First-principles data

Calculations on the Co₂TiScSi₂(22-1) surface (space group P2₁/c) with r2SCAN yield a WF of 4.1 eV.
With r2SCAN, we obtain for InLi₈O₆ (space group R-3) a density of 3.30 g/cc, a signed distance to the hull of all other phases (positive above) of 59 meV/atom, a crystal binding energy relative to isolated atoms of 3.99 eV atom⁻¹ and an electronic density of states at the Fermi level N(EF) of 0.46 per eV per atom.
Calculations on the Al₅P₃Te₃(010) surface (space group Cc) with r2SCAN yield a γ_surf of 0.6 J/m2.
With r2SCAN, we obtain for AlAcO₃ (space group Pm-3m) a density of 8.70 g/cc, a signed distance to the hull of all other phases (positive above) of -112 meV/atom and a crystal binding energy relative to isolated atoms of 6.72 eV atom⁻¹.
With r2SCAN, we obtain for the AlSbSiO₆(110) surface (space group P4₂nm) a γ_surf of 1.4 J/m2.
Calculations on the Fe₁₄Ca₄O₂₅(10-10) surface (space group P321) with r2SCAN+U yield a γ_surf of 1.3 J/m2.
Calculations on the AlLu₃N(110) surface (space group Pm-3m) with r2SCAN yield a γ_surf of 1.6 J/m2.
Calculations on ZnSrNaSiC₆ (space group P3m1) with r2SCAN yield a magnetic moment per atom of 0.0 μB per atom.
With r2SCAN, we obtain for Ni₁₁Y₃ (space group Fm-3m) a calculated E_gap of 0.0 eV.
With HSE06, we obtain for Bi2Cd3OF10 (space group Pm) a calculated E_gap of 3.5 eV.
Measurements on In0.5Ga0.5As (alloy, F-43m) find a thermal conductivity of 0.05 W/(cm K), or 5 W/(m K) (polycrystal, lattice part, minimum of the alloy series). With r2SCAN+rVV10, we obtain for chalcopyrite In₀.₅Ga₀.₅As (temperature: 300) a lattice thermal conductivity along the most conductive direction at room temperature (BTE, r2SCAN) of 17.23 W/mK, an isotopically pure average lattice thermal conductivity at room temperature (r2SCAN, BTE) of 16.69 W/mK, a four-phonon contribution to the total scattering rate of heat-carrying phonons at room temperature (BTE, r2SCAN) of 10.0 %, a phonon MFP at 50% of cumulative κL at room temperature from the Boltzmann transport equation with r2SCAN of 280.4 nm, an a-axis lattice thermal conductivity at room temperature (r2SCAN, phonon BTE) of 17.23 W/mK and a κL along b at room temperature (r2SCAN, phonon BTE) of 17.23 W/mK.
With HSE06+D3, we obtain for (NO2)8(PBrF5)(PF6)7 (space group Cmm2) a formation enthalpy of -1.9 eV atom⁻¹.
With HSE06, we obtain for LaNd6BiO12 (space group R-3) (remark: 4f levels left out) a calculated E_gap of 4.0 eV.
Calculations on BiBO₃ (space group P2₁/c) with r2SCAN yield an incompressibility of 32 GPa.
Calculations on AgYSrTe₃ (space group Pnma) with r2SCAN yield a density of 5.90 g/cc and a crystal binding energy relative to isolated atoms of 4.02 eV atom⁻¹.
With r2SCAN, we obtain for Zr₃MgLi₄N₆ (space group R-3m) a modulus of rigidity of 124 GPa and an E of 293 GPa.